Simulation summary

KScTe₂O₈ (space group No. 15) by r2SCAN => calculated least direct gap 2.75 eV, calculated band gap with spin-orbit coupling 2.72 eV
LaAg₂Zn₃ (space group No. 191) by r2SCAN => mean Bader basin volume (La) 23.1 Å³, mean Bader basin volume (Ag) 19.9 Å³, mean Bader basin volume (Zn) 17.4 Å³
La₂MgMoO₆ (space group No. 2) by r²SCAN+U => electron mass (at 2° from a) 1.7 m_e, electron mass (along b) 2.8 m_e
HfZrO (space group No. 14) by r2SCAN => electrons per atom (filled shells, Hf 5d) 2.8, band centre from the Fermi level (filled shells, Hf 5d) -2.19 eV, electrons per atom (filled shells, Zr 4d) 2.9, band centre from the Fermi level (filled shells, Zr 4d) -2.02 eV, electrons per atom (filled shells, O 2p) 4.8, band centre from the Fermi level (filled shells, O 2p) -7.18 eV